Calculated properties

N on O's site in amorphous In-Zn oxide (In:Zn = 1:2), at an O site originally bonded to Zn at 1.93 Å, Zn at 2.07 Å, Zn at 2.07 Å, Zn at 2.15 Å, Zn at 2.16 Å; r²SCAN (remark: a learned potential made the glass; not checked against measurements, and a related check on crystals missed; one site in one model); reaction energy for filling the oxygen vacancy with ½N2 (charge state 0 → -1, Fermi level at the CBM, negative if favorable) 0.41 eV; reaction energy for filling the oxygen vacancy with ½N2 (charge state +2 → -1, Fermi level at the CBM, negative if favorable) 2.05 eV
one F atom replacing one O atom in amorphous In-Ga-Zn oxide (In:Ga:Zn atomic ratio 2:1:1), where the host O had one 1.87 Å bond to Ga and two bonds to In of 2.05 and 2.14 Å; HISS (remark: a learned potential made the glass; not checked against measurements; one site in one model); reaction energy for filling the oxygen vacancy with ½F2 (charge state 0 → +1, Fermi level at the CBM, negative if favorable) -4.00 eV; reaction energy for filling the oxygen vacancy with ½F2 (charge state +2 → +1, Fermi level at the CBM, negative if favorable) -5.78 eV
N occupying the oxygen site in a-InGaZnO4, where the host O had one 1.96 Å bond to Zn and two bonds to In of 2.03 and 2.08 Å; HISS (remark: a learned potential made the glass; not checked against measurements, and a related check on crystals missed; one site in one model); reaction energy for filling the oxygen vacancy with ½N2 (charge state 0 → -1, Fermi level at the CBM, negative if favorable) 0.68 eV; reaction energy for filling the oxygen vacancy with ½N2 (charge state +2 → -1, Fermi level at the CBM, negative if favorable) -0.09 eV
one N atom replacing one O atom in amorphous In-Ga-Zn oxide (In:Ga:Zn atomic ratio 1:2:1), at an O site with original bond lengths of 1.93, 1.94 and 2.01 Å (Zn–O) and 2.02 Å (Ga–O); r²SCAN (remark: a learned potential made the glass; not checked against measurements, and a related check on crystals missed; one site in one model); reaction energy for filling the oxygen vacancy with ½N2 (charge state 0 → -1, Fermi level at the CBM, negative if favorable) 0.84 eV; reaction energy for filling the oxygen vacancy with ½N2 (charge state +2 → -1, Fermi level at the CBM, negative if favorable) 1.53 eV
Cl occupying the oxygen site in a-Ga2O3, site: O, original bonds: O–Ga 1.81 Å, O–Ga 1.89 Å, O–Ga 1.90 Å; HSE (remark: a learned potential made the glass; not checked against measurements; one site in one model); reaction energy for filling the oxygen vacancy with ½Cl2 (charge state 0 → +1, Fermi level at the CBM, negative if favorable) -0.13 eV; reaction energy for filling the oxygen vacancy with ½Cl2 (charge state +2 → +1, Fermi level at the CBM, negative if favorable) -3.19 eV
one F atom replacing one O atom in amorphous In-Ga-Zn oxide (In:Ga:Zn atomic ratio 5:1:3), at an O site with original Zn–O bonds of 1.90 and 2.10 Å and In–O bonds of 2.11 and 2.15 Å; HISS (remark: a learned potential made the glass; not checked against measurements; one site in one model); reaction energy for filling the oxygen vacancy with ½F2 (charge state 0 → +1, Fermi level at the CBM, negative if favorable) -4.55 eV; reaction energy for filling the oxygen vacancy with ½F2 (charge state +2 → +1, Fermi level at the CBM, negative if favorable) -5.21 eV
one N atom replacing one O atom in amorphous In-Ga-Zn oxide (In:Ga:Zn atomic ratio 4:1:1), where the host O had one 1.82 Å bond to Ga and two bonds to In of 2.11 and 2.17 Å; HSE06 (relaxed in HSE06) (remark: a learned potential made the glass; not checked against measurements, and a related check on crystals missed; one site in one model); reaction energy for filling the oxygen vacancy with ½N2 (charge state 0 → -1, Fermi level at the CBM, negative if favorable) 0.93 eV; reaction energy for filling the oxygen vacancy with ½N2 (charge state +2 → -1, Fermi level at the CBM, negative if favorable) 1.69 eV
one F atom replacing one O atom in amorphous In-Ga-Zn oxide (In:Ga:Zn atomic ratio 1:3:2), on a threefold-coordinated O site with Ga (1.82, 1.88 Å) and Zn (1.94 Å) neighbors in the pristine host; HSE06 (relaxed in HSE06) (remark: a learned potential made the glass; not checked against measurements; one site in one model); reaction energy for filling the oxygen vacancy with ½F2 (charge state 0 → +1, Fermi level at the CBM, negative if favorable) -3.81 eV; reaction energy for filling the oxygen vacancy with ½F2 (charge state +2 → +1, Fermi level at the CBM, negative if favorable) -5.22 eV